DFT results

| compound | space group | method | remark | magnetic moment per atom [μB per atom] |
|---|---|---|---|---|
| NiSi3Th | Cmmm, orthorhombic | DFT (r2SCAN) | - | 0.00 |
| Fe4Pt | R-3m, rhombohedral | DFT (r2SCAN) | - | 2.43 |
| Bi2In2Te5 | Cm | HSEsol | - | 0.00 |
| Ca5V3O12 | Pnma | r2SCAN+U | the magnetic order is undecided | 0.05 |
| BaO3Ta | P63/mmc, hexagonal | DFT (r2SCAN) | - | 0.00 |
| Ga2Se2Te | I41md, tetragonal | DFT (r2SCAN) | - | 0.00 |
| AlCs2F6Li | P-3m1, trigonal | DFT (r2SCAN) | - | 0.00 |
| F5OV2 | P1, triclinic | r2SCAN+U | - | 0.38 |
| MgO10V4 | P21, monoclinic | r2SCAN+U | - | 0.00 |
| GaH3Na | P21/c, monoclinic | DFT (r2SCAN) | - | 0.00 |
| NiMnSc2O6 | R3 | r2SCAN+U | - | 0.00 |
| Mn2Pb | Cmcm | DFT (r2SCAN) | - | 0.00 |
| O6ScY3 | R-3, rhombohedral | DFT (r2SCAN) | - | 0.00 |
| InReZr2 | Fm-3m, cubic | DFT (r2SCAN) | - | 0.00 |
| BaBiF5 | P21/c, monoclinic | r2SCAN+rVV10 | - | 0.00 |
| Ga2Sc3Zn | P-3m1, trigonal | DFT (r2SCAN) | - | 0.00 |
| Cd3S2Te | Fdd2, orthorhombic | hybrid DFT (HSE06) | - | 0.00 |
| K3NO3 | I4cm, tetragonal | DFT (r2SCAN) | - | 0.00 |
| Ni2PSn | Pnma, orthorhombic | DFT (r2SCAN) | - | 0.00 |
| Sb | I-43m, cubic | r2SCAN+rVV10 | - | 0.00 |
| Fe5Pt4 | I4/mmm, tetragonal | DFT (r2SCAN) | - | 1.88 |
| Rh3V13 | Amm2, orthorhombic | DFT (r2SCAN) | - | 0.00 |
| AcNb4O6 | P4/mmm | DFT (r2SCAN) | - | 0.00 |
| high-temperature monoclinic BiO4P | - | DFT (r2SCAN) | - | 0.00 |